formula & space group & case & functional & result \\
\hline
CsRbHOCl & Cm & (010) surface, 8.6 Å film & r2SCAN+D4 & surface energy per unit area 0.3 J m-2 \\
Pb4Sn2S3Te3 & P3m1 & Li substituting for Sn (next to 3 S and 3 Te), 1 in 6 & r2SCAN meta-GGA & substitution energy -1.3 eV \\